First-principles data

Crystal; Case; Functional; Remark; Result
InGaZnO4 (amorphous, low density, 5.24 g/cm³); "O atom (bonded to 1 In, 1 Ga and 1 Zn; 3.36 Å from the defect) at an O vacancy (charge +2; the missing O was bonded to 2 Ga and 2 Zn; nearest metals Zn at 1.8 Å, Zn at 2.5 Å, Ga at 2.5 Å, Ga at 2.6 Å and Zn at 3.5 Å)"; DFT-r2SCAN; "not checked against measurements; a learned potential made the glass; includes a lasting rearrangement of the glass; without the cell's charged background, about 0.2 eV higher per unit of positive charge; with the core hole its sign may differ"; "initial-state ΔBE(O 1s) vs. the O mean in the defect-free film -0.07 eV; initial-state O 1s core-level binding energy shift relative to the same atom in the defect-free structure 0.27 eV"
Sc-doped rutile TiO2 with 2 Sc replacing Ti and 1 O vacancy per 8 formula units; film orientation: (001), biaxial strain: +2%, configuration: lowest-energy found, space group: Imm2; HSE06 on r2SCAN+rVV10 geometries; not checked against measurements; calculated energy gap 3.93 eV